DFT results

amorphous SiO2 surface bearing 4.1 OH groups per nm², MoO2Cl2 adsorbed on a full inhibitor layer of hexamethyldisilazane (bound by SiMe3(NHSiMe3) + H* → SiC3H9* + SiC3H11N; 2.8 per nm²), lateral cell area: 1.45 nm² / r2SCAN+rVV10 (remark: one patch of a glass that a learned potential made; the slab has a lower form) / shortest Mo–H distance between the molecule and an inhibitor (Mo in the molecule, H in the inhibitor): 3.13 Å / height of the precursor Mo atom above the topmost heavy atom of the undisturbed layer: 0.6 Å / adsorbate net charge from Bader analysis: -0.01 e
pristine Co(0001), MoO2Cl2 adsorbed on a full inhibitor layer of acetylacetone (enol) (bound by Hacac → C5H7O2* + ½ H2; 2.7 per nm²), lateral cell area: 1.47 nm² / r2SCAN+rVV10 (remark: the adsorbed precursor is ionized, so this holds only at about one per cell) / shortest Mo–H distance between the molecule and an inhibitor (Mo in the molecule, H in the inhibitor): 3.10 Å / height of the precursor Mo atom above the topmost heavy atom of the undisturbed layer: 2.6 Å / adsorbate net charge from Bader analysis: -0.46 e
Cu2O(100) with 5.6×10¹⁴ cm⁻² bridging OH (copper native oxide model), MoCl5 adsorbed on a full inhibitor layer of ethanol (bound by EtOH + OH* → C2H5O* + H2O; 5.6 per nm²), lateral cell area: 1.43 nm² / r2SCAN+rVV10 (remark: the adsorbed precursor is ionized, so this holds only at about one per cell) / shortest Mo–H distance between the molecule and an inhibitor (Mo in the molecule, H in the inhibitor): 2.84 Å / height of the precursor Mo atom above the topmost heavy atom of the undisturbed layer: 3.1 Å / adsorbate net charge from Bader analysis: -0.61 e